Calculated properties

DFT-r2SCAN predicts that Ag2Sn2Sr in I4/mmm, No. 139 has a compression modulus of 58 GPa.

r²SCAN+rVV10 predicts that Ca2SbI in R-3m has a heat of formation of -1.48 eV per atom.

r²SCAN+rVV10 predicts that IPSr2 in R-3m, No. 166 has a volume per atom of 34.1 Å³/atom.

DFT-HSE06 gives CuGa2ITe3 in Cm, No. 8 a theoretical bandgap of 1.32 eV.